aqueous Si(OH)3-SiF3 (before any attack on the bond shown by the dash) was studied in B3LYP-D4/C-PCM, where its d(Si–Si) for the bond to the leaving group equals 2.335 Å. An In atom (bonded to 5 O; 3.36 Å from the defect) at an O vacancy holding one H (charge +1; as H on metal; the missing O was bonded to 4 In; nearest metals In at 2.3 Å, In at 2.4 Å, In at 2.5 Å, In at 2.6 Å and In at 3.5 Å) in In<sub>2</sub>O<sub>3</sub> in the amorphous phase was studied in HSE06 on r2SCAN geometries (remark: such values missed their lab check, which had only other elements; a learned potential made the glass), where its C_Q(¹¹⁵In) equals -281 MHz. Within LAK on r2SCAN geometries, a Ga atom (bonded to 5 O; 2.84 Å from the defect) at an O vacancy (charge +2; the missing O was bonded to 3 Ga; nearest metals Ga at 2.0 Å, Ga at 2.0 Å, Ga at 2.3 Å, Ga at 2.8 Å and Ga at 3.0 Å) in amorphous In-Ga oxide (In:Ga = 1:5) (remark: such values missed their lab check; a learned potential made the glass) is found to have a ⁷¹Ga NMR quadrupolar coupling parameter C_Q of 27.5 MHz. a free-standing (001) slab of polar orthorhombic (Pca21) HfO<sub>2</sub> with 6 cation layers (c-axis polarization, (1×2) surface cell, passivated with 2 OH⁻ at the positive polar face and 2 H⁺ at the negative polar face, 1 Nb on Hf sites plus 1 N on O sites in a 52 Å² cell, dopants in the top cation layer at the negative polar face) was studied in r2SCAN on r2SCAN+rVV10 geometries (remark: not checked against measurements; sensitive to the arrangement of H), where its doping-induced change in the vacuum level difference (positive polar surface minus negative polar surface) equals -1.11 eV. The removal of one surface atom as AuCl2(g) on initially bare Au(111), after adsorbing 20.6 Cl per nm² (0.87 nm² cell) was studied in rev-vdW-DF2//r2SCAN+rVV10 (remark: not checked against measurements; a lower structure may exist; a rebuilt layer, which a real surface needn't reach; an upper bound), where its lowest-energy removal cost among the sites examined, any ligands taken off the surface equals 1.73 eV. Within PBEsol, a Pt<sub>i</sub> center in bixbyite scandium oxide (in the lowest-lying minimum on its diffusion path) (remark: a rival form or path lies close; not checked against measurements) is found to have a relaxation volume in charge state +2 with the Fermi level at the valence band maximum of 14.5 Å³ and a defect relaxation volume in charge state +2 at E<sub>F</sub> = E<sub>CBM</sub> of 16.5 Å³. A Cu<sub>Si</sub> center in 3C-silicon carbide (space group No. 216) (charge state -1, 2 unpaired electrons, free-carrier scattering neglected, defect concentration 1 × 10²⁰ cm⁻³) was studied in HSE06 (partly with r2SCAN force constants) + T-matrix and Boltzmann transport (remark: the same calculation in r2SCAN missed its lab check on dopants that give free carriers; the defect's scattering is probably a little low; leaves out scattering by the defect's spin or reorientation; rough, as its electronic state depends on the k-points), where its mean defect-induced phonon scattering rate at 2 THz equals 9.1 ns⁻¹, its mean defect-induced phonon scattering rate at 3 THz equals 230 ns⁻¹, its mean defect-induced phonon scattering rate at 4 THz equals 410 ns⁻¹, its mean defect-induced phonon scattering rate at 6 THz equals 250 ns⁻¹, its mean defect-induced phonon scattering rate at 8 THz equals 140 ns⁻¹ and its mean defect-induced phonon scattering rate at 12 THz equals 110 ns⁻¹. NH<sub>3</sub> on Al/Ru-terminated RuAl(110) was studied in rev-vdW-DF2, where its adsorption zero-point energy difference, adsorbed minus free state equals 0.11 eV, its Bader charge on the adsorbate (net) equals 0.12 e, its adsorption-induced work function change at a coverage of one adsorbate per 1.01 nm² equals -0.85 eV and its highest harmonic vibrational frequency of the adsorbate equals 3462 1/cm. Within a mean-field microkinetic model on rev-vdW-DF2 (worse than guessing on published processes), thermal Co(EtCp)2/CH<sub>3</sub>OH ALD of Co on Co(0001) (doses: 10 Pa for 2 s then 100 Pa for 10 s, with 5 s purges) (remark: this model missed its lab check; may miss an oxide, with no Hubbard U; the model has no sink for the precursor's carbon, so any that stays limits growth; saturation is unsure, as dense layers rebuild the surface; no growth of Co, with solid C favoured; that may be false, as this functional puts deposition too far uphill) is found to have a net GPC (Co, 100 °C) of 0.00 atoms/nm², a net GPC (Co, 200 °C) of 0.00 atoms/nm², a net GPC (Co, 300 °C) of 0.00 atoms/nm² and a net GPC (Co, 400 °C) of 0.00 atoms/nm². Within ωB97X-D3(BJ), RhH(CO)<sub>3</sub> + HF → RhH<sub>2</sub>F(CO)<sub>3</sub> (gas phase, oxidative addition) is found to have a Hirshfeld atomic charge q(Rh) in the product of 0.30 e. interfacial diffusion of Nb along the Ti-terminated Ir(111)–TiN(111) coincidence boundary (16:13 surface unit cells, twist angle 13.9°, in-plane strain in TiN of 0.8% and 0.8%) was studied in RPBE (remark: the same calculation in r2SCAN missed its lab check; an idealized interface; metastable, as the host can rebuild around the defect), where its Nb–V pair migration energy along [-101] (Ir sites) equals 2.69 eV and its Nb–V pair migration energy along [1-21] (Ir sites) equals 2.69 eV. The reaction O-Ga(NMe2)2* + H → O-Ga(NMe2)* + HNMe2 (ligand's removal by a hydrogen atom; following O-H* + Ga(NMe2)3 → O-Ga(NMe2)2* + HNMe2; the grafted Ga is bonded to one O and one OH of the surface) on α-cristobalite SiO<sub>2</sub>(101) terminated by 4.9 non-geminal single silanol groups per nm² (1.63 nm² slab cell) was studied in r2SCAN+rVV10 (remark: the saddle may be that of another motion), where its transition-state interatomic distance of the H–N bond made in the reaction equals 2.62 Å, its d(Ga–N) at the TS (bond cleaved) equals 1.88 Å and its ν<sub>i</sub>(TS), lower bound equals 214 1/cm.